Simulation summary

Calculations on ordered Sr0.75Ca1.25HfO4 (space group C2, No. 5) (gap: G0W0, wavelength: 589, thickness: 500) with G0W0 from r2SCAN yield a calculated G0W0 band gap used for the scissor correction of the spectrum of 6.17 eV.